First-principles data

SrCaHgAs2 (Cmc2_1)
functional: DFT (PBEsol)
Voigt–Reuss–Hill shear modulus: 29.27 GPa
E_Hill: 72.62 GPa
VRH Poisson's ratio: 0.240
polycrystalline longitudinal sound velocity: 3.725 km/s
polycrystalline transverse sound velocity: 2.177 km/s